- YSc₂InN₄ (yttrium scandium indium nitride) in I4/mmm: PBEsol electron band mass 0.30 m0